First-principles data

We ran r2SCAN+rVV10 on the band of the O-H stretch of hydrogen-bonded OH bonded to Si (the lower in wavenumber of 2 such; one mode per cell) at the reacting site after the step O-H* + O-Ru(C5H5)* → (O)2Ru* + CpH (earlier: RuCp2 binds at O-H and loses Cp as CpH) on amorphous SiO2 with 4.1 OH per nm² (1.5 nm² cell) (remark: such values missed their lab check in r2SCAN+rVV10; one small patch, and a learned potential made the glass; the product may have lower forms) and found that its band position (harmonic approximation) is 3453 cm⁻¹ and its harmonic frequency of the deuterated isotopologue (D replacing H) is 2519 cm⁻¹.